Simulation summary

Mg2Sc3Pd4 in P-3m1 was studied in DFT (PBEsol), where its formation enthalpy equals -0.7 eV atom⁻¹.
Within PET-OMat-S (machine-learned potential), a sheet of Zr2Sn3S5Se5 in Cm (layer count 1) (remark: doubtful: it includes the strain energy of another functional's geometry) is found to have a formation enthalpy of -0.8 eV atom⁻¹.
CdSn4Te5 in I4/m was studied in MS1 (remark: doubtful: it includes the strain energy of another functional's geometry), where its formation enthalpy equals -0.3 eV atom⁻¹.
Within WC, In4Sn3O12 in P1 (remark: doubtful: it includes the strain energy of another functional's geometry) is found to have a formation enthalpy of -1.6 eV atom⁻¹.